[PET-OMat-S (machine-learned potential)] Al3Co2 [P-3m1]: bulk modulus B_0 = 136 GPa
[SG4] Pt5SiZn [P4/mmm]: bulk modulus B_0 = 240 GPa
[r2SCAN meta-GGA] CRhY [P42/mmc]: bulk modulus B_0 = 145 GPa
[vdW-DF-cx] CdAg3 [Pm-3m]: bulk modulus B_0 = 104 GPa
[GGA-PBEsol] Al2Ir2Mg [Pmmn]: bulk modulus B_0 = 148 GPa
[PET-OMat-S (machine-learned potential)] AgCo4Ni3 [P3m1]: bulk modulus B_0 = 176 GPa
[HSE06 hybrid DFT] Cr3Sn [Pm-3n]: bulk modulus B_0 = 231 GPa
[r2SCAN meta-GGA] CMgTi2 [R3m]: bulk modulus B_0 = 102 GPa
[MACE-MPA-0 (machine-learned potential)] CTi6 [P-31m]: bulk modulus B_0 = 133 GPa
[PET-OMAD-S (machine-learned potential)] Al4Cu2Ir [Cmmm]: bulk modulus B_0 = 134 GPa
[GGA-PBEsol] V10Cr [C2/m]: bulk modulus B_0 = 203 GPa
[HSE06 hybrid DFT] Sc3Sb2Te [P-3m1]: bulk modulus B_0 = 70 GPa
[PET-OMAD-S (machine-learned potential)] Hg2Zn2Se3Te [C2]: bulk modulus B_0 = 53 GPa
[MACE-MPA-0 (machine-learned potential)] Li2MgS4Si [I-42m]: bulk modulus B_0 = 42 GPa
[r2SCAN meta-GGA] NiRhTa4 [I422], with the lattice vectors of Ta4RhSn: bulk modulus B_0 = 141 GPa
[SevenNet-0 (machine-learned potential)] Al3Co2Nb [P4/mmm]: bulk modulus B_0 = 197 GPa
[r2SCAN meta-GGA] AsHfPTi [P63mc]: bulk modulus B_0 = 138 GPa
[rVV10] C5H8BrIN2OS [P-1]: bulk modulus B_0 = 14 GPa
[r2SCAN meta-GGA] AgMgTe4Zn2 [Ama2]: bulk modulus B_0 = 45 GPa
[MACE-MPA-0 (machine-learned potential)] FeLi4P2 [Immm]: bulk modulus B_0 = 16 GPa
[r2SCAN+rVV10] MnPtS4 [C2/m]: bulk modulus B_0 = 41 GPa
[PET-OMat-S (machine-learned potential)] Co3IrNb2 [R-3m]: bulk modulus B_0 = 230 GPa
[SevenNet-0+D3(BJ) (machine-learned potential)] Hg2LiS4Tl [I-42m]: bulk modulus B_0 = 47 GPa
[r2SCAN meta-GGA] RhV [Pmma], with the lattice vectors of TaRh: bulk modulus B_0 = 112 GPa
[HSE06 hybrid DFT] CaIn2Bi2 [P63/mmc]: bulk modulus B_0 = 36 GPa
[SevenNet-0 (machine-learned potential)] Co5Fe2 [R-3m]: bulk modulus B_0 = 218 GPa
[PET-MAD-S 1.6 (machine-learned potential)] As2In3La [P-3m1]: bulk modulus B_0 = 60 GPa
[PET-MAD-S 1.6 (machine-learned potential)] Bi2Hf2PdRu [I-42d]: bulk modulus B_0 = 127 GPa
[GGA-PBEsol] BaAg2InSe4 [I-42m]: bulk modulus B_0 = 47 GPa
[PET-OMat-S (machine-learned potential)] AgAl3Bi2Se2 [P-4m2]: bulk modulus B_0 = 43 GPa
[GGA-PBEsol] V2Pd3Au3 [Fmmm]: bulk modulus B_0 = 187 GPa
[DFT-LDA] BaAlO3 [Pm-3m]: bulk modulus B_0 = 164 GPa